DFT results

Calculations on MnPdPt [Pm] with r2SCAN meta-GGA yield a calculated density of 13.30 g/cm^3, a signed distance to the hull of all other phases (positive above) of 21 meV atom⁻¹, a cohesive energy E_c of 4.85 eV atom⁻¹ and a density of states at the Fermi energy of 0.51 per eV per atom.
Calculations on Ti5Fe3Rh5Sn5 [I-4m2] with DFT-LDA yield a ΔE_f of -0.54 eV atom⁻¹.
With r²SCAN+U, we obtain for Er₈Mn₇O₂₄ [P1̄] (remark: 4f moments left out) a magnetic energy difference ΔE = E_other − E_FM (lowest-energy other order) of 10 meV per magnetic atom.
Calculations on CaGaSb₂ [P2₁/m] with r2SCAN meta-GGA yield a net magnetization of 0.00 μ_B/atom.
With r2SCAN meta-GGA, we obtain for BaLaO₂ [Pm] (remark: the magnetic order is undecided) a net magnetization of 0.01 μ_B/atom.
Calculations on Al₂Ge [Cmcm] with r2SCAN meta-GGA yield a ΔE_f of 0.08 eV atom⁻¹.
Calculations on CuV₄O₁₀ [C2/m] (double counting: following, bands: pbesol, kelvin: 600) with PBEsol+DMFT at 600 K yield a relative DMFT spectral weight of the magnetic ions at the poorer gap edge (taken as 0 for no gap or a gap set by a wide band) of 0.00 %.
Calculations on Cu2ZnO2 [P21212] with r2SCAN meta-GGA yield a volume per atom of 12.5 Å³/atom.